First-principles data

DFT (PBEsol) gives a neutral missing Li atom (VLi) in α-lithium aluminate (R$\bar{3}$m, #166) (64-atom cell, chemical potentials of the pure elements) a formation energy of 5.00 eV.
rev-vdW-DF2 gives the (010) surface of GeSnO4 (Cmmm) (10.0 Å film) (remark: doubtful: it includes the strain energy of another functional's geometry) a surface energy of 1.39 J/m2.
DFT (PBE) gives CoCu (C2/m, #12) a magnetic moment of 0.79 μB/atom.
DFT (PBEsol) gives a neutral missing Zn atom (VZn) in ordered ZnS$_{0.5}$Se$_{0.5}$ (P$\bar{4}$m2, #115) (supercell size: 32 atoms) (remark: doubtful: the moment doesn't fit the electron count, so bands are partly filled on this k-mesh) a calculated widest gap near the Fermi level of 1.566 eV and a calculated gap between filled and empty levels of 0.000 eV.
PBE+D2 predicts that a (10$\bar{1}$0)-oriented delta′-niobium nitride surface (10.3 Å thick) has a density of states within about 0.2 eV of the Fermi level of 0.482 states/eV per atom.
DFT (PBE) predicts that the (11-20) surface of ZrWC (P3m1) (4.7 Å film) has a work function of 3.32 eV.
DFT-LDA predicts that a thin (001)-oriented layer of Ru$_{2}$Al$_{3}$ (film thickness ~7 Å) has a work function of 3.63 eV.
HSE06 hybrid DFT gives a Sb substitutional on Se (SbSe) in MoSSe (P$\bar{6}$m2, #187) (1-in-8 doping, with +2% equibiaxial strain parallel to (0001)) (remark: doubtful) a net spin moment of the cell of 0.000 μB and a largest spin moment on one atom of 0.001 μB.
DFT (PBEsol) predicts that a (001)-oriented palladium diphosphide surface (C2/c, #15) (7.5 Å thick) has a mean distance to the nearest neighbour of 2.221 Å, a distance between the film's outermost nuclei of 6.191 Å and a shortest distance between two atoms of 2.159 Å.
HSE06 hybrid DFT gives the (100) surface of Li2MgZrO4 (I-4m2) (8.4 Å film) a calculated band gap of 5.19 eV.
MS2 predicts that a (010)-oriented In$_{3}$P$_{2}$As surface (Imm2, #44) (12.8 Å thick) (remark: doubtful: it includes the strain energy of another functional's geometry) has a surface energy of 0.68 J/m2.
r2SCAN+D3(BJ) gives a Bi substitutional on Se (BiSe) (site 2 of 3) in NbWSSe$_{3}$ (P3m1, #156) (16.7% Bi-doped) (remark: doubtful) a density of states within about 0.4 eV of the Fermi level of 0.508 states/eV per atom.
DFT (PBEsol) gives the (110) surface of BeCo (Pm-3m) (7.3 Å film) a mean distance to the nearest neighbour of 2.208 Å, a distance between the film's outermost nuclei of 5.524 Å and a shortest distance between two atoms of 2.201 Å.
MACE-MPA-0 (machine-learned potential) gives ThCo2As2 (P4/nmm) a formation energy of -0.79 eV/atom.
DFT (PBEsol) predicts that Sr$_{3}$ZrTi$_{2}$O$_{9}$ (Cmmm, #65) has a calculated band gap of 2.13 eV.
DFT (PBEsol) gives Se (P3121) a lattice constant a of 4.039 Å and a lattice constant c of 5.125 Å. In experiments on Se (P3121), a = 4.364, c = 4.959 Å (metallic, hexagonal A8, 298 K).
PBE+D3(BJ) gives ordered W$_{0.75}$Mo$_{0.25}$SO (Cm, #8) a formation energy of -1.38 eV/atom.
rev-vdW-DF2 gives a thin (111)-oriented layer of ThTl$_{3}$ (film thickness ~11 Å) a work function of 3.93 eV.
DFT (PBEsol) gives ordered In$_{0.5}$Al$_{0.5}$GaO$_{3}$ (R3, #146) (remark: doubtful) a hole mass (harmonic mean over directions) of 1.605 m_e.
PW91 predicts that a (11$\bar{2}$0)-oriented ordered Zr$_{0.5}$Ti$_{0.5}$N surface (P$\bar{6}$m2, #187) (4.6 Å thick) (remark: doubtful: it includes the strain energy of another functional's geometry) has a surface energy of 2.68 J/m2.
r2SCAN meta-GGA gives B2 LiHg a density of states within about 0.4 eV of the Fermi level of 0.298 states/eV per atom.
DFT (PBE) predicts that a neutral Zn interstitial ($\mathrm{Zn_{i}}$) in 6H-zinc sulfide (supercell size: 36 atoms) has a largest shift of a host atom of 0.140 Å.
DFT (PBE) gives a (100)-oriented ordered Hf$_{0.5}$Ti$_{0.5}$O$_{2}$ surface (C2/m, #12) (5.0 Å thick) an electron affinity of 3.23 eV.
DFT-LDA gives a sheet of Al2SeS (P63mc) (2 layers) a hole mass (harmonic mean over directions) of 3.692 m_e.
PET-MAD-S 1.6 (machine-learned potential) predicts that a neutral missing Si atom (VSi) (3-fold site) in GeSiC (P3m1, #156) (24-atom cell, chemical potentials of the pure elements) has a formation energy of -0.26 eV.
PBE+rVV10L gives a (110)-oriented ordered W$_{0.6}$Mo$_{0.4}$ surface (C2/m, #12) (12.6 Å thick) (remark: doubtful: it includes the strain energy of another functional's geometry) a surface energy of 3.69 J/m2.
HSE06@PBE gives a (110)-oriented ordered InP$_{0.5}$As$_{0.5}$ surface (I$\bar{4}$2d, #122) (8.5 Å thick) a calculated smallest direct gap of 1.650 eV.
vdW-DF-cx predicts that Na$_{5}$InS$_{4}$ (P2$_{1}$/m, #11) has a volume of 23.6 Å³/atom.
TPSS predicts that BaPd2As2 (P4/mmm) has a density of states within about 0.4 eV of the Fermi level of 0.554 states/eV per atom.
DFT (PBEsol) gives a (100)-oriented CoNiCu surface (I4mm, #107) (3.7 Å thick) a density of states within about 0.2 eV of the Fermi level of 1.286 states/eV per atom, a spin polarisation near the Fermi level of -73.38 % and a largest spin moment on one atom of 1.825 μB.
PBE+D3 gives a Ge substitutional on Si (GeSi) in ZnSnSi$_{2}$O$_{7}$ (C2, #5) (substitution level 1/6) (remark: doubtful: it includes the strain energy of another functional's geometry) a substitution energy of 3.64 eV.
rSCAN gives a (0001)-oriented 2H-germanium surface (H-terminated 6.6 Å slab) a surface energy relative to the bulk and H2 molecules of 0.258 J/m².